Simulation summary

crystal, space group, case, theory, remark, near-E_F spin polarization [%], net μ_spin per cell [Bohr magnetons], maximum spin magnetic moment on a single atom [Bohr magnetons]
CaCo3V4O12, "Im-3, #204", "neutral vanadium vacancy, simulation box of 40 atoms", LDA, "doubtful: the cells may be in different spin or electronic states, so their differences needn't come from the stated change", -74.34, 15.55, 2.411